Calculated properties

| crystal | case | method | remark | quadrupole coupling eQVzz/h of ⁷⁵As [MHz] | net spin on the atom (in its Voronoi cell) [electrons] |
|---|---|---|---|---|---|
| zinc-blende GaAs | complex formed by a substitutional zinc impurity at the gallium site and an arsenic-site vacancy, charge +1, spin 1/2, about Cs symmetry, nucleus: As with 4 Ga at 2.45 to 2.47 Å, 2.46 Å from the atom with the most spin, mean of 2 alike | DD-PBE0 on HSE06 geometries | this charge is never the stable one | 30.1 | 0.038 |